formula & symmetry & system & method & remark & result & lab value \\
\hline
orthorhombic Nb₃CN₂(001) slab & Immm, orthorhombic & 4.7 Å thick & DFT-PBE & - & work function 3.62 eV & - \\
3R-niobium(IV) sulfide & - & - & DFT (LDA) & doubtful: it includes the strain energy of another functional's geometry & energy of formation -1.24 eV per atom & NbS2 (phase not stated): formation enthalpy = -356 kJ/mol (298.15 K) \\
rhombohedral Sb₂SeTe₂ & R3m, rhombohedral & - & vdW-DF-C09 & - & energy of formation -0.18 eV per atom & - \\
rutile magnesium difluoride & - & - & DFT-PBEsol & - & lattice constant a 4.641 Å; lattice constant c 3.064 Å; density 3.135 g/cm³; mean distance to the nearest neighbour 1.991 Å; shortest distance between two atoms 1.991 Å & a = 4.62 Å (tP6), density = 3.1 g/cm³ (sellaite) \\
rhombohedral ordered Ba₀.₅Sr₀.₅F₂(112̄0) slab & R3̄m, rhombohedral & 8.6 Å thick & DFT-PBE & - & ionization potential 6.42 eV & - \\
trigonal MgCdZnS₃ & P3m1, trigonal & Te-for-S substitution (TeS) (next to 3 Cd and 3 Zn), on 1 of 12 sublattice sites & DFT-PBEsol & - & substitution energy 1.29 eV & - \\
CaF2-type nickel disilicide(111) slab & - & 9.3 Å thick & DFT-PBEsol & - & surface energy 1.21 J/m² & - \\
trigonal TaVC & P3̄m1, trigonal & Mo-for-vanadium substitution (Mo_V), on 1 of 8 sublattice sites & DFT-PBE & - & density of states within about 0.4 eV of the Fermi level 0.452 states/eV per atom & - \\
rhombohedral Co₂PtNi₂(112̄0) slab & R3m, rhombohedral & 6.4 Å thick & DFT-PBE & - & work function 4.25 eV & - \\
In2AlP2As & P3m1 & (11-20) surface, 6.2 Å film & DFT (LDA) & - & electron affinity 4.88 eV & - \\
In2BrCl & - & sheet & HSE06@PBE & doubtful & ionization potential 5.23 eV & - \\
rhombohedral ordered CoGe₀.₂₅Si₀.₇₅ & R3, rhombohedral & neutral Ge on the Si site (GeSi), 32-atom cell, μi = μi(pure element) & DFT (LDA) & doubtful: it includes the strain energy of another functional's geometry & defect formation energy 0.82 eV & - \\
monoclinic ordered SnS₀.₇₅Se₁.₂₅ & Pm, monoclinic & P-for-S substitution (PS) (site 1 of 3), on 1 of 6 sublattice sites & r2SCAN+D3(BJ) & - & lattice constant a 5.900 Å; lattice constant b 3.804 Å; lattice constant c 13.11 Å; mean distance from the doped site to its 3 nearest neighbours 2.605 Å; change in volume per atom -2.549 % & - \\
NbWTeS₃ & - & two-dimensional crystal & PET-OMAD-S (machine-learned potential) & - & energy of formation -0.83 eV per atom & - \\
Hf2ZrC3 & Immm & (001) surface, 14.9 Å film & DFT-PBE & - & density of states within about 0.2 eV of the Fermi level 0.324 states/eV per atom & - \\
gallium(III) antimonide (GaSb) & - & (110) facet, 4.3 Å thick & DFT-PBEsol & - & mean distance to the nearest neighbour 2.607 Å; distance between the film's outermost nuclei 2.754 Å; shortest distance between two atoms 2.607 Å & - \\